DFT results

With r2SCAN meta-GGA, we obtain for RbTaMoO6 (space group Ima2, No. 46) an atomic volume of 15.9 Å³ per atom. With r2SCAN+U, we obtain for CaLa2Co2Si3O12 (space group I41/acd, No. 142) a calculated smallest direct gap of 3.19 eV and a calculated SOC-corrected band gap of 3.19 eV. Calculations on Ni5Pt2Ge (space group Immm) with r2SCAN meta-GGA yield a maximum atomic magnetic moment μ_max of 0.70 Bohr magnetons, a Js of 0.42 T, a magnitude of the spin polarization at the Fermi level of 33 % and an E(lowest non-FM order) − E(FM) of 49 meV per magnetic atom. Calculations on Sr2[B(OH)4](PO4) (space group I-4, No. 82) with a search for surface states (r2SCAN) yield a calculated total extent of surface states into the band gap of 1.03 eV, a calculated extension of filled surface states into the gap from the valence band edge of 0.53 eV and a calculated in-gap extent of unoccupied surface states below the bulk CBM of 0.50 eV. Calculations on the (110) surface of Na3TeF (space group Pm-3m) with r2SCAN meta-GGA yield a depth of the valence band maximum below the vacuum level in semilocal DFT of 3.19 eV and an EA (semi-local DFT) of 0.17 eV. With r2SCAN meta-GGA, we obtain for RbCrGeSe2S2 (space group R3) an atomic volume of 28.8 Å³ per atom. With a fit to the RPA's screening (on r2SCAN's bands), we obtain for perovskite-type AgTiO2F an inverse screening length of 1.44 Å⁻¹. Calculations on BaPbAl4O2(BO3)4 (space group R-3, No. 148) with HSE06 hybrid DFT yield a calculated smallest direct gap of 6.10 eV. Calculations on La3RuPt2In3 (space group P-62m, No. 189) with r2SCAN meta-GGA yield a K0 of 91 GPa. Calculations on MnSc2UHfN5 (space group Cm, No. 8) with r2SCAN meta-GGA yield a total magnetic moment per atom of 0.00 μB per atom. Calculations on Re2MnB6 (space group Cmcm, No. 63) with r2SCAN meta-GGA yield a mass density of 10.51 g/cc, a formation energy ΔEcp relative to the most competing phases of 58 meV atom⁻¹, a crystal binding energy relative to isolated atoms of 6.47 eV atom⁻¹ and an electronic DOS g(EF) of 0.22 per eV per atom. Calculations on GeNb2O6 (space group Cc, No. 9) with r2SCAN meta-GGA yield a total magnetic moment per atom of 0.00 μB per atom. Calculations on Nb5S4 (space group I4/m, No. 87) with r2SCAN meta-GGA yield a K0 of 143 GPa. With r2SCAN meta-GGA, we obtain for the (010) surface of Nb2Ni5Cu (space group Pmm2, No. 25) (no spin) a surface energy γ of 2.68 J/m2. Calculations on RbBe2ScAl6V2O18 (space group R-3m) (compare: mixture) with DFT (PBEsol) yield a GGA-PBEsol atomic volume of 11.13 Å³ per atom and a PBEsol formation enthalpy ΔHf at 0 K of -2.877 eV atom⁻¹. Calculations on Al4Si13C15PN3 (space group P3) with r2SCAN meta-GGA yield a mass density of 3.23 g/cc, a formation energy ΔEcp relative to the most competing phases of 52 meV atom⁻¹ and a crystal binding energy relative to isolated atoms of 6.23 eV atom⁻¹. Calculations on V2O5 (space group P4, No. 75) with r2SCAN meta-GGA yield a shear modulus μ of 31 GPa and an elastic modulus of 70 GPa. With r2SCAN meta-GGA, we obtain for BaAg5 (space group P6/mmm) a mass density of 8.26 g/cc, a formation energy ΔEcp relative to the most competing phases of -10 meV atom⁻¹, a crystal binding energy relative to isolated atoms of 2.89 eV atom⁻¹ and an electronic DOS g(EF) of 0.56 per eV per atom. With HSEsol, we obtain for Cu3TaTeSeS2 (space group Cm, No. 8) a total magnetic moment per atom of 0.00 μB per atom. With r2SCAN, for its lowest face, we obtain for Mg7Nb18O36 (space group Pm, No. 6) a surface energy of 0.61 J/m2 and a work function of 4.81 eV. When MoAlB (Cmcm) is measured, the density is 6.373 g/cm³. With r2SCAN meta-GGA, we obtain for MoAlB MAB phase (space group Cmcm) a mass density of 6.41 g/cc, a formation energy ΔEcp relative to the most competing phases of -44 meV atom⁻¹, a crystal binding energy relative to isolated atoms of 5.61 eV atom⁻¹ and an electronic DOS g(EF) of 0.22 per eV per atom. Calculations on the (0001) surface of Ca2Pd6Si (space group R-3m, No. 166) with r2SCAN meta-GGA yield a WF of 4.52 eV. Calculations on AgIrO2 (space group R-3m, No. 166) with r2SCAN meta-GGA yield a shear modulus μ of 34 GPa and an elastic modulus of 97 GPa. With r2SCAN meta-GGA, we obtain for KIr6GeAs3 (space group P-6m2, No. 187) a total magnetic moment per atom of 0.00 μB per atom. Calculations on H_i in ordered Hf1.5Zr2.5N (space group Ibam, No. 72) with r2SCAN meta-GGA yield a binding energy (BE) of one additional H atom of 0.86 eV, a lattice volume expansion due to a single hydrogen interstitial of 1.1 Å^3 and a change in the cell's net magnetic moment due to a single hydrogen interstitial of 0.00 Bohr magnetons. Calculations on CuGeSiP3 (space group Cc, No. 9) with r2SCAN meta-GGA yield a mass density of 3.86 g/cc, a formation energy ΔEcp relative to the most competing phases of 0 meV atom⁻¹ and a crystal binding energy relative to isolated atoms of 3.97 eV atom⁻¹. With r2SCAN meta-GGA, we obtain for Hf7SnO (space group P3m1, No. 156) a shear modulus μ of 59 GPa and an elastic modulus of 154 GPa. With the study of a defect (r2SCAN, against HSE06's band edges), we obtain for interstitial H in CaInI3 (space group Pnma) a mid-gap defect formation energy in the most favourable chemical-potential limit of 1.75 eV. With r2SCAN meta-GGA, we obtain for YRhMoO6 (space group Pna21, No. 33) a total magnetic moment per atom of 0.00 μB per atom. Calculations on W9Se6S11 (space group C2/m, No. 12) with HSE06 hybrid DFT yield a calculated energy band gap of 1.21 eV. Calculations on MnW6ReSe16 (space group Amm2) with HSE06 hybrid DFT yield a calculated energy band gap of 0.00 eV. With r2SCAN meta-GGA, we obtain for NaTa6Ga2C5 (space group P3m1) (remark: the magnetic order is undecided) a maximum atomic magnetic moment μ_max of 0.07 Bohr magnetons, a Js of 0.02 T, a magnitude of the spin polarization at the Fermi level of 7 % and an E(lowest non-FM order) − E(FM) of 2 meV per magnetic atom.